LiInPCl [R3m], at 4 GPa by PBE+D3(BJ) => lowest optical phonon at the zone centre (negative if imaginary) 49.13 cm⁻¹
MgCdNF [P3m1], -1.5% biaxial strain in the (0001) plane by PET-OMat-S (machine-learned potential) => lowest optical phonon at the zone centre (negative if imaginary) 66.53 cm⁻¹
monoclinic Sc3AlO6 [#8] by MACE-MPA-0 (machine-learned potential) => lowest optical phonon at the zone centre (negative if imaginary) -59.17 cm⁻¹
rocksalt HfC [#225], biaxial ε_∥ = -1%, (001) plane by SevenNet-0 (machine-learned potential) => lowest optical phonon at the zone centre (negative if imaginary) 347.2 cm⁻¹
rhombohedral HfSiC2 [#160] by SevenNet-l3i5 (machine-learned potential) => lowest optical phonon at the zone centre (negative if imaginary) 141.0 cm⁻¹
orthorhombic ordered Si0.5Ge0.5 [#44], biaxial ε_∥ = -2%, (001) plane by SevenNet-0 (machine-learned potential) => lowest optical phonon at the zone centre (negative if imaginary) 71.89 cm⁻¹
orthorhombic HfNbTi2O8 [#47] by MACE-MPA-0 (machine-learned potential) => lowest optical phonon at the zone centre (negative if imaginary) -240.3 cm⁻¹
orthorhombic NbMnSi2 [#31] by PET-OMat-S (machine-learned potential) => lowest optical phonon at the zone centre (negative if imaginary) 121.2 cm⁻¹
monoclinic ordered InP0.75As0.25 [#8] by PET-OMAD-S (machine-learned potential) => lowest optical phonon at the zone centre (negative if imaginary) 49.18 cm⁻¹
hexagonal InTe [#194], under uniaxial strain of -0.8% in the [11-20] direction by LDA => lowest optical phonon at the zone centre (negative if imaginary) 18.64 cm⁻¹
trigonal WNb3Mo2C3 [#156] by PET-OMat-S (machine-learned potential) => lowest optical phonon at the zone centre (negative if imaginary) 55.76 cm⁻¹
tetragonal MoGeSi [#123] by SevenNet-l3i5 (machine-learned potential) => lowest optical phonon at the zone centre (negative if imaginary) 115.0 cm⁻¹
fluorite-type PtGa2 by PBE => lowest optical phonon at the zone centre (negative if imaginary) 153.5 cm⁻¹
SnGeSi4 [P3m1], +1.5% uniaxial strain along [1-100] by r2SCAN => lowest optical phonon at the zone centre (negative if imaginary) 63.61 cm⁻¹
monoclinic Y2Al3B3N8 [#6] by PET-OMat-S+D3(BJ) (machine-learned potential) => lowest optical phonon at the zone centre (negative if imaginary) -387.7 cm⁻¹
orthorhombic Zr3MoN2 [#44] by MACE-MPA-0 (machine-learned potential) => lowest optical phonon at the zone centre (negative if imaginary) 97.15 cm⁻¹